Calculated properties

an O vacancy with added H near the interface of amorphous ZrO2 on amorphous Al2O3, 5.2 Å into the amorphous Al2O3 from interface 1 | HISS (remark: one site in one model; not checked against measurements) | binding energy (positive if bound) relative to a free H atom (charge 0 before and after) 2.17 eV
a Si dangling bond (backed by three C) with added S near the interface of SiO2 on the polar faces of 4H-SiC, 0.8 Å into the 4H-SiC from interface 1, the Si face, (0001), of 4H-SiC against SiO2 | HSE06 (remark: one site in one model; the passivant also bonds to other atoms) | net spin moment (charge state -1) 0.00 μB | length of the S atom's shortest bond, to Si (charge state -1) 2.179 Å | intrinsic atomic orbital (IAO) charge of the S atom (charge state -1) -0.35 e
gallium zinc oxide (amorphous, 1 Ga per 5 Zn), Ga atom (neighbours O at 1.79, 1.86 and 1.90 Å; H at 1.59 Å; nearest metal Zn at 3.00 Å; 1.59 Å from the defect) at an O vacancy holding one H (charge -1; as H on metal; the missing O was bonded to 1 Ga and 3 Zn; nearest metals Ga at 1.7 Å, Zn at 1.8 Å, Zn at 2.3 Å, Zn at 2.6 Å and Zn at 3.1 Å) | LAK on r2SCAN geometries (remark: such values missed their lab check; a learned potential made the glass; it may ionize in a larger cell; metals trap two of the electrons, and in HSE06 such forms are almost never as stable as charge +1) | quadrupole coupling C_Q of ⁷¹Ga -20.0 MHz | field-gradient asymmetry η 0.61
hydroxylated monoclinic HfO2(-111), with 2.3 terminal OH and 2.3 bridging OH per nm², ordered monolayer of the silanetriol C8H20O3Si (O-H* + R-Si(OH)3 → O-Si(OH)2R* + H2O, R = octyl), 4.58 molecules per nm², 2 per cell | r2SCAN+rVV10 on rev-vdW-DF2 geometries (remark: not checked against measurements; the silanes aren't cross-linked) | reaction energy per molecule (from the uncoated surface and the gas, negative if favourable) -1.73 eV
a-InGaZnO (In:Ga:Zn = 2:3:1), O atom (of a hydroxyl; neighbours Zn at 2.18 Å (which has 6 O), In at 2.20 Å (3 O), In at 2.28 Å (6 O); H at 1.001 Å; 1.0 Å from the defect) at interstitial H (charge -1; as a hydroxyl; nearest metals Zn at 2.2 Å, In at 2.4 Å, In at 2.6 Å, In at 2.8 Å and Ga at 3.3 Å) | LAK ΔSCF on r2SCAN geometries (remark: a learned potential made the glass; metals trap two of the electrons, and in HSE06 such forms are almost never as stable as charge +1; without the cell's charged background, about 0.2 eV higher per unit of positive charge) | core-level O 1s binding-energy shift (relative to its element's mean in the defect-free film) 0.93 eV
the reaction AlCl3* → AlCl2* + Cl* on Al/Ni-terminated NiAl(110) precovered with 22.4 Ni per nm², 0.94 nm² cell | RPBE//rev-vdW-DF2 (remark: the surface itself rearranges; the program warned about an electronic state; the layer rearranges into a higher form than its reference, and a lower one may exist) | activation barrier from the adsorbed reactant 0.70 eV
the gas-phase protolysis VOCl3 + CH3OH → VO(CH3O)Cl2 + HCl | transition-state theory with Eckart tunneling on ωB97M-V//ωB97X-D3(BJ) (remark: this method missed its lab check on rates) | log10 of the reaction probability per collision (100 °C, high-pressure limit) -10.1 | log10 of the reaction probability per collision (200 °C, high-pressure limit) -9.1 | log10 of the reaction probability per collision (300 °C, high-pressure limit) -8.3 | log10 of the reaction probability per collision (400 °C, high-pressure limit) -7.8
Ge(111), with one F on each top Ge atom, etch step Cl2(g) → Cl (on its neighbour Ge) + Cl (on the site's own Ge), with the surface's Ge-Ge (the named bond) parted (the first reaction of Cl2 near the Ge-Ge back bond of (*Ge)2GeF2; once the site has reacted with 1 F2), 1.25 nm² cell | r2SCAN+rVV10 (remark: this method missed its lab check on barriers; an adsorbed atom starts beneath the surface; another bond may react more easily) | activation barrier (from the adsorbed state) 0.66 eV | transition-state energy (relative to the separated reactants) 0.41 eV | reverse barrier 2.10 eV | overall barrier (largest rise from any state to a later one) 0.66 eV